monoclinic HfPtS4 (P2/m), (100) biaxial strain, ε = -2.4%
functional: optB88-vdW
mean atomic volume: 20.2 Å^3/atom